Computed values

Calculations on atomic N adsorbed on bare 4H-SiC(11-20) (coverage 0.93 per nm²) with r²SCAN+rVV10 (remark: a bond of the surface opens) yield a d_min(N_ads-Si_surf) of 1.73 angstrom and a d_min(N_ads-C_surf) of 1.53 angstrom.